Calculated properties

When the aqueous equilibrium HCl ⇌ Cl⁻ + H⁺ is calculated with r2SCAN-D4/SMD//B3LYP-D4 with 12 explicit outer waters (remark: the method's mean absolute error on like measurements is 2.0 log units; a species often fell apart among outer waters), the pKa value at 25 °C is -7.1. When S bound to a monovacancy in Ir (space group Fm-3m) is calculated with r2SCAN+rVV10 on rescaled r2SCAN geometries (remark: not checked against measurements; the small cell strains the interstitial, raising its energy), the common logarithm of the vacancy content per matrix atom that puts half of the S in S–vacancy complexes at 100 °C is -61.6, the common logarithm of the vacancy content per matrix atom that puts half of the S in S–vacancy complexes at 400 °C is -34.9 and the common logarithm of the vacancy content per matrix atom that puts half of the S in S–vacancy complexes at 800 °C is -22.5. We ran LAK on r2SCAN geometries on a Ga atom (neighbours O at 1.82, 1.83 and 1.87 Å; nearest metal Zn at 2.84 Å; 1.81 Å from the defect) with the most spin in its sphere at an O vacancy (charge +1; the missing O was bonded to 2 Ga and 2 Zn; nearest metals Zn at 1.7 Å, Ga at 1.8 Å, Ga at 2.2 Å, Zn at 2.9 Å and Ga at 3.6 Å) in amorphous Ga-Zn-O with Ga:Zn = 1:2 (remark: not checked against measurements; a learned potential made the glass; the isotropic part lacks core polarization; this form is never the stable one in HSE06) and found that its ⁶⁹Ga isotropic hyperfine coupling constant is 1104 MHz, its smallest-magnitude principal value of the ⁶⁹Ga hyperfine tensor is 1038 MHz, its intermediate-magnitude principal value of the ⁶⁹Ga hyperfine tensor is 1047 MHz and its largest-magnitude principal value of the ⁶⁹Ga hyperfine tensor is 1228 MHz. We ran transition-state theory on optB88-vdW//r2SCAN+rVV10 on Si2Cl6 adsorbed on Si(100)-2×1:H, with a single H on every dimer atom (surface cell area 1.18 nm², p = 10 Pa) (remark: not checked against measurements) and found that its log10(θ) at adsorption-desorption equilibrium for the intact molecule, 250 °C, reactions ignored is -7.9. We ran transition-state theory on CCSD(T)//PBE0-D3(BJ) on the gas-phase reaction SiCl3(NHMe) → SiHCl3 + HN=CH2 (remark: not checked against measurements) and found that its common logarithm of the unimolecular rate coefficient in the high-pressure limit (s⁻¹), 200 °C is -25.3, its common logarithm of the unimolecular rate coefficient in the high-pressure limit (s⁻¹), 300 °C is -18.6 and its common logarithm of the unimolecular rate coefficient in the high-pressure limit (s⁻¹), 400 °C is -14.0. When the reaction [C6H4N3]* + HfCl4 → Cl* + [C6H4N3]HfCl3 at a full inhibitor layer of benzotriazole (bound by benzotriazole + OH* → C6H4N3* + H2O; 2.1 per nm²) on OH-terminated amorphous SiO₂ (4.1 OH nm⁻²) (surface cell area 1.45 nm², p = 10 Pa) is calculated with transition-state theory on HSE06-D3(BJ)//r2SCAN+rVV10 (remark: not checked against measurements; an unconfirmed saddle; one patch of a glass that a learned potential made; the slab has a lower form; with estimated vibrations), the log10(k/s⁻¹) from the adsorbed state at 250 °C is -2.1. When the band of the O-H stretch of OH bonded to three In (3 modes per cell) at the reacting site before the step O-H* + HfCl4 → O-HfCl3* + HCl on hydroxylated (111) surface of bixbyite In₂O₃ with a bridging OH density of 3.4 nm⁻² (cell area 1.8 nm²) is calculated with DFT-PBEsol (remark: such values missed their lab check in r2SCAN+rVV10), the mean harmonic wavenumber weighted by IR intensity is 3687 cm^-1. When a suspended (110)-oriented film, 0.68 nm in thickness, of MoSi₂ (space group I4/mmm) (3 atomic planes, ordered array of 5.6 O adatoms per nm² on the upper surface) is calculated with DFT-r2SCAN (remark: not checked against measurements), the E_ads per O atom (vs. ½ O₂, negative = exothermic, ZPE excluded) is -3.23 eV. When F at the (11-22)[1-100] symmetric tilt grain boundary in hcp Ru (substituting on the most open Ru site, one solute atom per 0.95 nm²) is calculated with DFT-r2SCAN (remark: this method missed its lab check), the energy of the segregated solute minus that of the solute on a substitutional site in bulk Ru is -0.38 eV. We ran rev-vdW-DF2 on C adlayer on the Rh(211) surface (surface cell area 1.07 nm²) (remark: a forced packing, past saturation) and found that its mean energy of formation per adsorbate from CH₄(g) and H₂(g) at 16.9 per nm² is 3.01 eV. When adsorbed AlH₃F on Al/Rh-terminated RhAl(110) is calculated with optB88-vdW//rev-vdW-DF2 (remark: the same calculation in rev-vdW-DF2 missed its lab check), the formation energy (reference species: Al(s), HF(g), H₂(g)) is -3.80 eV. When the unimolecular decomposition SbO(OH)₂⁻ → O + Sb(OH)₂⁻ in vacuum is calculated with ωB97M-V//ωB97X-D3(BJ) (remark: not checked against measurements), the fragmentation energy at 0 K is 5.52 eV. We ran ωB97M-V//ωB97X-D3(BJ) on gaseous Se(SiMe3) (name: (trimethylsilyl)selenium) and found that its E(cation, optimized) − E(cation, neutral geometry) is -0.25 eV and its ΔE_relax (anion, neutral geometry → anion geometry) is -0.22 eV. When tetragonal (P42/nmc) ZrO₂:In with In at a cation-site fraction of 6.25% and compensating V_O at an O-site fraction of 1.56% (zero pressure, one Zr₃₀In₂O₆₃ SQS) is calculated with r2SCAN+rVV10 (remark: this method missed its lab check), the direction-averaged clamped-strain static permittivity is 46.3, the lowest principal static κ at fixed strain is 19.3, the median principal value of the static relative permittivity tensor, constant strain is 58.3 and the maximum principal value of the clamped static dielectric tensor (constant strain) is 61.4. When a full inhibitor layer of aniline (bound by aniline → C6H6N* + H*, opening a bond of the surface) on amorphous Si₃N₄ bearing 4.3 fluorine atoms and 4.3 NH groups per square nanometer (1.16 nm² supercell, coverage of 3.4 molecules/nm²) is calculated with optB88-vdW//r2SCAN+rVV10 (remark: r2SCAN+rVV10 missed its lab check on layers' densities and losses; one patch of a glass that a learned potential made; the slab has a lower form; this layer may not form), the reaction energy per molecule, averaged over the layer is -1.31 eV and the reaction energy for returning the most weakly bound molecule to the layer is -1.13 eV. When a free-standing 2.38 nm thick (111) film of Au (space group Fm-3m) (10 atomic layers, 300 K, current along [10-1]) is calculated with PBEsol + non-self-consistent spin-orbit coupling on rescaled r2SCAN geometries (remark: not checked against measurements), the G_ball/W is 28.0 G₀/nm, the ballistic conductance normalised to cross-sectional area is 0.920 ×10¹⁵ S/m², the ballistic conductance per unit area relative to bulk is 1.00 and the electrical conductivity normalized to the bulk value for the same constant relaxation time is 0.956.